DFT results

r²SCAN shifted to the HSE06 gap gives Ag8Se2S (#8) an index of refraction at 589 nm almost perpendicular to the ab-plane of 4.00, a real part of the refractive index for E ∥ b at 589 nm of 3.57 and a n(589 nm) at 9° from the a axis of 3.66.
r²SCAN shifted to the HSE06 gap gives tungsten bronze Ta5LaK2O15 a refractive index for 589 nm light polarised normal to the c axis of 2.12 and a refractive index n_c at 589 nm of 2.15.
r²SCAN shifted to the HSE06 gap predicts that Bi4V2O11 (Cm) has a n(589 nm) at 16° from the a axis of 2.40, a n(589 nm) at 15° from c of 2.43 and a real part of the refractive index at 589 nm with the electric field 3° off the b axis of 2.43.
r²SCAN+U shifted to the HSE06 gap gives FeSrTeO6 (#163) a refractive index for 589 nm light polarised normal to the c axis of 2.00 and a refractive index n_c at 589 nm of 1.99.
r²SCAN shifted to the HSE06 gap gives IrNdBa3O6 (#167) a refractive index for 589 nm light polarised normal to the c axis of 2.17 and a refractive index n_c at 589 nm of 2.35.
r²SCAN shifted to the HSE06 gap predicts that Cs2BaPu3O12 (P-1) has a n(589 nm) at 26° from the a axis of 2.10, a real part of the refractive index at 589 nm with the electric field 41° off the b axis of 2.23 and a n(589 nm) at 50° from c of 2.28.
r²SCAN shifted to the HSE06 gap gives MoTmO4Cl (#12) a real part of the refractive index for E ∥ b at 589 nm of 1.93, a n(589 nm) at 3° from c of 2.05 and a refractive index nearly perpendicular to (100) at a wavelength of 589 nm of 2.06.
r²SCAN shifted to the HSE06 gap gives Sn2PdFeNb2 (#122) a refractive index for 589 nm light polarised normal to the c axis of 6.17 and a refractive index n_c at 589 nm of 7.54.
r²SCAN shifted to the HSE06 gap predicts that AgP2 (P21/c) has a n(589 nm) at 20° from c of 4.12, a n(589 nm) at 44° from the a axis of 4.21 and a real part of the refractive index for E ∥ b at 589 nm of 4.24.
r²SCAN+rVV10 shifted to the HSE06 gap gives PuMgRbTe3 (#11) a n(589 nm) at 36° from c of 2.26, a n(589 nm) at 53° from the a axis of 2.51 and a real part of the refractive index for E ∥ b at 589 nm of 2.62.
r²SCAN shifted to the HSE06 gap gives SrSiTeO6 (#149) a refractive index for 589 nm light polarised normal to the c axis of 1.80 and a refractive index n_c at 589 nm of 1.74.
r²SCAN+rVV10 shifted to the HSE06 gap predicts that Rb2FrAt3 (#164) has a refractive index for 589 nm light polarised normal to the c axis of 1.84 and a refractive index n_c at 589 nm of 1.85.
r²SCAN+U shifted to the HSE06 gap predicts that NiCu2Rb2F6 (#12) has a real part of the refractive index for E ∥ b at 589 nm of 1.57, a n(589 nm) at 13° from the a axis of 1.63 and a n(589 nm) at 13° from c of 1.72.
r²SCAN+U+rVV10 shifted to the HSE06 gap predicts that FeAgCsCl6 (#5) has a n(589 nm) at 37° from the a axis of 1.66, a n(589 nm) at 41° from c of 2.07 and a real part of the refractive index at 589 nm with the electric field 9° off the b axis of 2.31.
r²SCAN+rVV10 shifted to the HSE06 gap predicts that MoSe4Br (#2) has a real part of the refractive index at 589 nm with the electric field 8° off the b axis of 3.17, a n_a(589 nm) of 3.68 and a n(589 nm, E ⊥ ab) of 4.20.
r²SCAN+U+rVV10 shifted to the HSE06 gap predicts that CuFe2Cl6 (Cc) has a n(589 nm) at 31° from the a axis of 1.26, a real part of the refractive index for E ∥ b at 589 nm of 1.49 and a n(589 nm) at 11° from c of 1.94.